Q: What does HSE06 give for CuNi2PdSc4 [R-3m] ([0001]–[1-100] shear strain: +4.5%)?
A: The computed band gap is 0.00 eV.

Task: estimate the r2SCAN result for CuPdPtHf [I-4m2].
Answer: resistivity times mean free path, ρλ (in the basal plane) 18.92 10⁻¹⁶ Ω m² and resistivity times mean free path, ρλ (along c) 9.338 10⁻¹⁶ Ω m²

Q: What does PET-OMat-S (machine-learned potential) give for PbSn2Ba6Ge3 [C2]?
A: The shear modulus (Hill average) is 14.39 GPa, the Young's modulus (Hill average) is 36.65 GPa, the highest zone-centre vibration of the computed cell is 152.2 cm⁻¹, the energy of mixing from Ba2SnGe and Ba2PbGe in the Amm2 structure is 0.240 meV/atom, the Poisson's ratio (Hill average) is 0.273 and the longitudinal speed of sound in a polycrystal is 2.917 km/s.

Q: What does HSE06 give for CuIrHf [Cmcm] (-1.5% isotropic strain within the (010) plane)?
A: The volume is 16.0 Å³ per atom.

Q: What does PBEsol give for MgZrN2 [R-3m] (+2% biaxial strain in the (0001) plane)?
A: The volume is 11.7 Å³ per atom.

Task: estimate the WC result for NiAs-type titanium arsenide ([11-20]–[1-100] shear strain: +3%).
Answer: density of states within about 0.2 eV of the Fermi level 0.806 states/eV per atom and mean Fermi velocity 2.916 10⁵ m/s

Q: What does rSCAN give for aluminum diboride (AlB2) [P6/mmm]?
A: The density of states within about 0.2 eV of the Fermi level is 0.116 states/eV per atom.

Q: What does PBEsol give for AgLi5 [P-62m]?
A: The volume is 17.2 Å³ per atom.

Q: What does LDA give for Cs4OCl2 [I4/mmm]?
A: The mean electron mass is 0.40 electron masses.

Task: estimate the MACE-MPA-0 (machine-learned potential) result for Sn2CaSrO6 [Imm2].
Answer: volume 13.4 Å³ per atom

Q: What does WC give for B2 NiAl [Pm-3m] (+2% uniaxial strain along [110])?
A: The density of states within about 0.2 eV of the Fermi level is 0.420 states/eV per atom and the mean Fermi velocity is 6.938 10⁵ m/s.

Task: estimate the GFN1-xTB (tight binding) result for Si5C [P3m1] (under 2 GPa pressure).
Answer: volume 17.9 Å³ per atom